{"formula": "cyclo[C(C)CHCHCHCH]_ad + O_ad → cyclo[C(C)CCHCHCH]_ad + OH_ad on the (211) surface of Ir", "xc": "RPBE//rev-vdW-DF2", "remark": "the barrier may be too low, as DFT didn't follow the whole path", "barrier height from the separately adsorbed reactants [eV]": 1.63}
{"formula": "RuF5* + B* → RuF4* + BF* step on the (0001) surface of Ru", "xc": "r²SCAN+rVV10//rev-vdW-DF2", "remark": "the same calculation in rev-vdW-DF2 missed its lab check; further bonds break past the saddle", "barrier height from the separately adsorbed reactants [eV]": 0.79}
{"formula": "CH3OH* + F* → CH3O* + HF* on Mo(110) (10.7 F/nm² precoverage)", "case": "periodic surface cell of 1.12 square nanometres", "xc": "rev-vdW-DF2", "remark": "this method missed its lab check on clean surfaces' barriers; the layer rearranges into a lower form than its reference; the layer rearranges into a higher form than its reference, and a lower one may exist; the layer has a lower arrangement that the search missed", "barrier height from the separately adsorbed reactants [eV]": 0.31}
{"formula": "CH3* + O* → CH2* + OH* step on the (211) surface of Rh", "xc": "RPBE//rev-vdW-DF2", "barrier height from the separately adsorbed reactants [eV]": 1.44}